First-principles data

Formula & Space group & Functional & Density [g/cm³] & Energy above competing phases [meV/atom] & Cohesive energy [eV/atom] \\
\hline
Pt$_2$NaK$_3$As$_4$ & No. 7 & r2SCAN+rVV10 & 6.20 & 36 & 3.41 \\